Calculated properties

Compound	Space group	System	Method	Remark	Result
W2Si	P-31m, trigonal	-	r2SCAN meta-GGA	-	density ρ 12.38 g/cm3; average nearest-neighbour interatomic distance 2.437 Å; a-axis lattice constant 5.840 Å; lattice parameter c 5.392 Å; mean bond length between the Si site and its 6 nearest neighbours 2.474 Å
RbBrF2	R-3m, rhombohedral	-	HSE06 hybrid DFT	-	density ρ 3.033 g/cm3; average nearest-neighbour interatomic distance 2.188 Å; a-axis lattice constant 4.581 Å; mean bond length between the Rb site and its 6 nearest neighbours 2.865 Å
InBiSe2	Pm, monoclinic	-	r2SCAN meta-GGA	-	density ρ 7.140 g/cm3; average nearest-neighbour interatomic distance 2.854 Å
Nb2SSe3	P3m1	-	r2SCAN+D3(BJ)	-	density ρ 5.847 g/cm3; average nearest-neighbour interatomic distance 2.554 Å; a-axis lattice constant 3.425 Å; lattice parameter c 12.71 Å; mean bond length between the Nb site and its 6 nearest neighbours 2.566 Å
GdMnRuSn2	I-4m2, tetragonal	-	DFT (PBEsol)	-	density ρ 8.904 g/cm3; average nearest-neighbour interatomic distance 2.729 Å; a-axis lattice constant 4.183 Å; lattice parameter c 11.74 Å; mean bond length between the Sn site and its 5 nearest neighbours 2.635 Å
ordered Ba0.25Sr0.25Ca0.5S2	P422, tetragonal	-	HSE06 hybrid DFT	-	density ρ 3.339 g/cm3; average nearest-neighbour interatomic distance 2.416 Å; a-axis lattice constant 6.055 Å; lattice parameter c 7.618 Å; average first-shell bond length around the S site 2.088 Å
Cs3YF6	Fm-3m	-	DFT (PBEsol)	-	density ρ 4.159 g/cm3; average nearest-neighbour interatomic distance 2.488 Å; a-axis lattice constant 9.867 Å; mean bond length between the Y site and its 6 nearest neighbours 2.156 Å
ReMo3SSe7	P3m1, trigonal	-	rVV10	-	density ρ 7.016 g/cm3; average nearest-neighbour interatomic distance 2.546 Å; a-axis lattice constant 3.341 Å; lattice parameter c 25.93 Å; mean bond length between the Re site and its 6 nearest neighbours 2.555 Å
W3CrO12	Cm, monoclinic	-	r2SCAN meta-GGA	-	density ρ 6.017 g/cm3; average nearest-neighbour interatomic distance 1.756 Å; angle between the a and c axes of the conventional cell 90.42 deg; shortest bond length from O to its first coordination sphere 1.601 Å
Mo4RhPt	F-43m, cubic	-	r2SCAN meta-GGA	doubtful	density ρ 11.98 g/cm3
NiAg2Cu2Ir2	P1, triclinic	P1 ordered phase, 68% dissimilar pairs	r2SCAN meta-GGA	-	density ρ 13.46 g/cm3; average nearest-neighbour interatomic distance 2.591 Å; a-axis lattice constant 4.753 Å; lattice constant b 7.063 Å; lattice parameter c 7.095 Å
Fe4CoPt3	P4/mmm, tetragonal	-	DFT (PBEsol)	-	density ρ 14.04 g/cm3; average nearest-neighbour interatomic distance 2.568 Å; a-axis lattice constant 2.697 Å; lattice parameter c 14.10 Å; mean bond length between the Pt site and its 12 nearest neighbours 2.670 Å